Crystal, Symmetry, System, Method, "Displacement u⊥ from the bulk lattice site (normal to the vicinal plane, positive outwards) [Å]", Average relative bond-length change Δd/d_bulk [%], Centre of the occupied d band (εd − EF) [eV], Atomic magnetic moment [μB]
Co, Fm3̄m, "ledge along [011] on the (100)-oriented surface, vicinal (7 1̄ 1), 8.6 Å terraces, step height 1 ML, no reconstruction, Co site with CN = 7 for r_cut = 2.94 Å", PBEsol, -0.11, -2.1, -2.05, 1.82